Simulation summary

Crystal; Symmetry; System; Method; Remark; Result
lone Mn adatom on 1.5% biaxially compressed W(110); -; -; transition-state theory on RPBE with r2SCAN+rVV10's prefactor; not checked against measurements; "surface-diffusion hop rate per path, lowest-barrier direction, 25 °C 4.7e+06 s⁻¹; surface-diffusion hop rate per path, lowest-barrier direction, 100 °C 6.6e+07 s⁻¹; surface-diffusion hop rate per path, lowest-barrier direction, 250 °C 1.4e+09 s⁻¹; surface-diffusion hop rate per path, lowest-barrier direction, 400 °C 7.2e+09 s⁻¹"
α-In2Se3-prototype monolayer AlGaSe2Te (top to bottom Se-Ga-Te-Al-Se); -; relaxed from a polar start, fourfold metal below and sixfold above; PBEsol; "not checked against measurements; the polar form is unstable; another form is lower than the polar one"; lattice constant a 3.815 Å
4H-SiC (P63mc) with Pb on 2.78% of the C sites (1.3×10²¹ cm⁻³); -; periodic array of neutral dopants, site beside 4 Si (hexagonal), at the undoped r2SCAN lattice, site symmetry 3m, no spin-orbit coupling; r²SCAN; "not checked against measurements; another form is close in energy, and other methods may prefer it"; impurity potential seen by electrons 0.40 eV from E_C at a crystal momentum transfer of 0.79 Å⁻¹ (rms matrix element × V_cell) 80 eV Å³
the reaction MoCl4* → MoCl3* + Cl* on Mo(321) precovered with 7.2 CH3 per nm²; -; 1.11 nm² cell; harmonic transition-state theory on optB88-vdW//rev-vdW-DF2; "the same calculation in rev-vdW-DF2 missed its lab check on clean surfaces' barriers; the saddle has no imaginary mode on a rigid slab; the layer rearranges into a higher form than its reference, and a lower one may exist; the search may have missed a lower arrangement of the layer; may be too fast, as any rise to the separated fragments isn't counted"; log10 of the reactive sticking probability at 300 °C, assuming no blocking by the layer 0.0
Ga3AlP4; P-43m, cubic; W replacing Al (W_Al), an ordered alloy; r2SCAN with HSE06 band edges; "spin-orbit coupling matters here, and is left out; less sure for a partly filled d or f shell"; "E(+/0) - E_VBM 1.18 eV; E_CBM - E(+/0) 1.10 eV; E(0/-) - E_VBM 1.61 eV; E_CBM - E(0/-) 0.67 eV"
clean monoclinic HfO2(-111) surface; -; "C atom (in C6H16NSi; bonded to 3 H and C; one of 4 alike) of reacted SiH3(NiPr2) (split into C6H16NSi (on O) and H (on Hf)), coverage 0.76 per nm²"; HSE06 ΔSCF on r2SCAN+rVV10 geometries; "not checked against measurements; other products may be lower"; C 1s core-level shift (CLS) from the line of C with bonds to 3 H and to C in gas-phase SiH3(NiPr2) -0.23 eV
beta-silicon nitride; -; Bi replacing Si (Bi_Si), charge 0, spin 1/2, about Cs symmetry, nucleus: N with 2 Si at 1.67 to 1.69 Å and 1 Bi at 2.11 Å, with the most spin, mean of 2 alike; r2SCAN on HSE06 geometries; this charge is never the stable one; "e²Qq/h (¹⁴N) -2.27 MHz; local spin population from Voronoi analysis 0.219 electrons"
an extra Ir atom in amorphous ZrSiO4; -; charge -1, mean over cells' lowest sites; r²SCAN; a learned potential made the glass; "atoms-in-molecules (AIM) charge on Ir -0.27 e; total spin moment of the cell 0.0 Bohr magnetons"
Ga7AlAs8; F-43m, cubic; Pt replacing Al (Pt_Al), an ordered alloy; r2SCAN with HSE06 band edges; "spin-orbit coupling matters here, and is left out; less sure for a partly filled d or f shell"; "E(0/-) - E_VBM 0.79 eV; E_CBM - E(0/-) 0.69 eV"
O-doped 2H-MoS2 (P63/mmc) with 2.08% of S sites substituted (7.7×10²⁰ cm⁻³); -; bulk layered crystal, periodic array of neutral dopants, at the undoped r2SCAN+rVV10 lattice, no spin-orbit coupling; HSE06 on r2SCAN+rVV10 geometries; "this method missed its lab check; other states lie between the host-like edges"; theoretical bandgap shift upon doping, measured between the host-like band edges 0.015 eV
amorphous Ga2O3 (a-Ga2O3); -; Ga atom (bonded to 4 O at 1.78 to 1.91 Å), defect-free, quenched sample 5; r2SCAN with semicore states; "such values missed their lab check; a learned potential made the glass; the sign means little, as η is near 1"; ⁷¹Ga quadrupolar coupling constant C_Q 22.9 MHz
quartz (silica); P3_221, trigonal; Ga-Ga pair (Ga_Si–Ga_Si), charge -1, spin 1/2, about C1 symmetry; PBEsol on HSE06 geometries; -; "sum of Ga atomic spin populations -0.01 electrons; sum of O atomic spin populations 1.01 electrons; sum of Si atomic spin populations 0.00 electrons"
uncovered (111) face of iridium; -; "band of the antisymmetric N-C stretch of CH3 bonded to N (the highest in wavenumber of 3 such; one mode per cell) at the reacting site after the step Ti(NMe2)4 → Ti(NMe2)3* + NMe2*, 1.0 nm² cell"; PBEsol; the product may have lower forms; average bond length for the stretching mode 1.441 Å
amorphous In-Ga-O with In:Ga = 3:1; -; "O atom (bonded to 2 In and 2 Ga; 3.30 Å from the defect) at interstitial H (charge +1; as a hydroxyl; nearest metals Ga at 2.5 Å, In at 2.6 Å, In at 2.9 Å, In at 3.0 Å and In at 3.1 Å)"; r²SCAN; "not checked against measurements; a learned potential made the glass; without the cell's charged background, about 0.2 eV higher per unit of positive charge; with the core hole its sign may differ"; "initial-state contribution to the O 1s binding energy shift from the average over O atoms in the defect-free film 0.61 eV; initial-state O 1s core-level binding energy shift relative to the same atom in the defect-free structure 0.36 eV"
the reaction Al(N(CH3)2)3* + RuF5* → Al(N(CH3)2)3F* + RuF4* on Al/Ru-terminated RuAl(110); -; -; rev-vdW-DF2; "this method missed its lab check; the barrier may be far too high, as the top wasn't joined to the reactant; no saddle, as the path falls straight to the products; further bonds break past the saddle"; maximum energy along the proposed reaction path, relative to the separately adsorbed reactants 0.36 eV
clean NiAl(110); -; ordered monolayer of the carboxylic acid C7HF5O2 (R-COOH → RCOO* + ½ H2, R = pentafluorophenyl); optB88-vdW on rev-vdW-DF2 geometries; this kind of calculation missed its lab check; energetically most favorable coverage on a per-molecule basis (out of 2.89, 3.46 and 4.33) 4.33 molecules/nm²
otherwise bare GaAs(110); -; "reaction SiH3* → SiH2* + H* (decomposition of an adsorbed fragment; the group's H moves to a surface Ga atom that is two bonds from its site, and its Si atom bonds to a surface As atom that is three or more bonds from its site) at two bonded surface atoms (Ga-SiH3 and As-H), 1.35 nm² cell"; r2SCAN+rVV10; -; "transition-state interatomic distance of the H–Ga bond made in the reaction 1.76 Å; transition-state interatomic distance of the Si–As bond made in the reaction 2.82 Å; R(Si-H) in the transition-state geometry, bond broken 1.88 Å; lower bound on the TS imaginary frequency 387 1/cm"
cubic SrTiO3 (Pm-3m) with Mo on 6.25% of the Ti sites (1.0×10²¹ cm⁻³); -; periodic array of neutral dopants, at the undoped r2SCAN lattice, site symmetry m-3m, no spin-orbit coupling; LAK on r2SCAN geometries; "not checked against measurements; another form is close in energy, and other methods may prefer it; its carriers are neither clearly free nor bound"; "supercell magnetic moment per dopant atom 2 Bohr magnetons; atom-resolved magnetic moment M(Mo) 1.27 Bohr magnetons; moment carried by the atoms neighbouring molybdenum -0.01 Bohr magnetons"
Ta2AlC; P6_3/mmc, hexagonal; F_i diffusion, in the slowest direction, along [001]; PBEsol + harmonic transition-state theory on rescaled r2SCAN geometries and vibrations; "not checked against measurements; one saddle of the network is mostly a move of host atoms, with an assumed prefactor"; "log10 of the diffusion coefficient in m²/s at 100 °C -115.1; log10 of the diffusion coefficient in m²/s at 400 °C -66.3; log10 of the diffusion coefficient in m²/s at 800 °C -43.7; activation energy for diffusion from the Arrhenius slope at 400 °C 8.11 eV; log10 of the diffusion pre-exponential factor D_0 (m²/s) at 400 °C -5.6"
heavily antimony-doped 4H-SiC (P6_3mc) with 0.781% carbon-site substitution (3.8×10²⁰ cm⁻³); -; periodic array of neutral dopants, site beside 4 Si (hexagonal), at the undoped r2SCAN lattice, site symmetry 3m, no spin-orbit coupling; TASK on r2SCAN geometries; "not checked against measurements; another form is close in energy, and other methods may prefer it; the valence band edge is ill-defined"; "theoretical Ē(Sb p, gap) − E_V 0.12 eV; theoretical Sb p gap-state band bottom, measured from the valence-band maximum -0.18 eV; theoretical top of the Sb p level in the gap, above the valence band edge 0.32 eV; fractional occupation of the Sb p impurity level within the gap 100 %; fraction of the Sb p level in the band gap residing on Sb 27 %"
F added to a regular Si-Si bond near the interface of SiO2 on unstrained Si0.5Ge0.5(001); -; 0.7 Å into the Si0.5Ge0.5 from interface 2; r²SCAN; "one site in one model; the passivant doesn't stay bonded at the defect; the same calculation in HSE06 missed its lab check"; energy of the +1/-1 transition level relative to the valence-band edge of Si0.5Ge0.5 0.15 eV
otherwise H-terminated Si(110); -; band of the bend of SiH bonded to three Si (4 modes per cell) beside the reacting site before the step SiHCl3(g) → SiHCl2* + Cl* (at two bonded surface atoms (bare Ge and bare Ge)), 1.3 nm² cell; PBEsol; "not checked against measurements; rough, from few k-points"; infrared intensity per cell, sum of the two in-plane polarizations 1100 km/mol
uncovered (0001) face of ruthenium; -; band of the symmetric Ru-O stretch of O bonded to two Ru (one mode per cell) at the reacting site after the step RuO4 → RuO3* + O*, 1.0 nm² cell; r2SCAN+rVV10; "not checked against measurements; the product may have lower forms"; IR intensity per cell from the dynamic dipole normal to the surface 5.9 km/mol
adsorbed Al 2-mer on clean rutile-type TiO2(110); -; lowest heaped or upright form; r2SCAN+rVV10; "the lowest form lies wholly beneath the top layer; depends on the slab's thickness"; "minimum Al-Al interatomic distance in the cluster 2.77 Å; minimum distance to surface O atoms 1.82 Å; Q_Bader of the cluster 1.83 e; net Hirshfeld spin moment of the cluster 0.0 Bohr magnetons; cluster–substrate binding energy excluding the relaxation of the detached cluster (positive = bound) 4.45 eV"
gaseous Fe(C8H15N2O)2 (C8H15N2O has SMILES CC([O-])=C(C)N=NC(C)(C)C); -; from the crystal with space group P21, 6 formula units per primitive cell; rev-vdW-DF2; -; "permanent electric dipole moment (μ) 0.19 D; mean bond length ⟨d(Fe–O)⟩ 1.904 Å; mean bond length ⟨d(Fe–N)⟩ 1.969 Å"
the reaction AlI3* + CuI* → AlI4* + Cu* on Al/Cu-terminated θ-CuAl2(101); -; -; r2SCAN+rVV10//rev-vdW-DF2; this method puts whole depositions too far uphill; energy change of the surface reaction, each species adsorbed on its own 1.11 eV
In2O3 (Ia-3) with Cl on 1.04% of the O sites (4.8×10²⁰ cm⁻³); -; periodic array of neutral dopants, at the undoped r2SCAN lattice, no spin-orbit coupling; TASK on r2SCAN geometries; not checked against measurements; no. of mobile electrons per dopant atom 1
molybdenite (molybdenum disulfide); P6_3/mmc, hexagonal; Ta-O pair (Ta_Mo–O_S), 2H polytype, at the measured lattice, charge -1, atom: Ta with 1 O at 2.06 Å and 5 S at 2.44 to 2.45 Å, part of the defect; r²SCAN; -; net Bader charge on Ta in the ground state 1.88 e
uncovered (111) face of rhodium; -; band of the antisymmetric deformation of CH3 bonded to In (4 modes per cell) at the reacting site after the step InMe3 → InMe2* + Me*, 1.0 nm² cell; PBEsol; "such values missed their lab check in r2SCAN+rVV10; the product may have lower forms"; harmonic band position averaged over modes with intensities as weights 1360 1/cm
previously adsorbate-free (110) face of rutile-structure SnO2 loaded with 7.0 HBr per square nanometer; -; 1.29 nm² cell; r2SCAN+rVV10; "a rebuilt layer, which a real surface needn't reach; sensitive to the slab's thickness"; "initial-state mean Bader charge of the surface oxygen atoms that go on to bond 1 added H -1.22 e; mean QTAIM (Bader) atomic charge of surface O in the modified surface, 1 added H attached -1.29 e; average backbond length to Sn before the modification for surface O bound to 1 of the added H (intact backbonds only) 1.978 Å; avg. O-Sn back bond length, modified surface, intact bonds, surface O with 1 added H 2.019 Å"
MgO(111) fluorinated to 13.1 bridging F per nm², then loaded with 2.2 adsorbed HF per nm²; -; removal of one surface atom as MgF2(g), 0.92 nm² cell; RPBE//r2SCAN+rVV10; "not checked against measurements; an upper bound"; removal energy at the easiest site found, with any ligands taken from the surface 3.69 eV
Ru2Al3; I4/mmm, tetragonal; vacancy-mediated Na diffusion, on Ru's site, paired with a vacancy of Ru; RPBE on r2SCAN geometries; "the same calculation in r2SCAN missed its lab check; an upper bound"; E_a for diffusion at constant c_v 2.42 eV